Computed values

formula	case	functional	remark	distance from Se to Ge (the 4 nearest Ge) [Å]
α-germanium	substitutional Se, uncharged	DFT-PBEsol	rough, as its electronic state depends on the k-points	2.60